crystal, case, functional, remark, E_ads before reaction (negative = bound) [eV]
"hydroxylated α-cristobalite SiO2(101) (single silanols, 4.9 OH/nm²)", "reaction O-InMe2* + H → O-InMe* + CH4 (ligand's removal by a hydrogen atom; following O-H* + InMe3 → O-InMe2* + CH4; the grafted In is bonded to one O and one OH of the surface), 1.63 nm² cell", HSE06-D3(BJ)//r2SCAN+rVV10, "not checked against measurements; an electron probably moves, or a bond changes, on adsorption; the surface has already gained unpaired spins", -0.30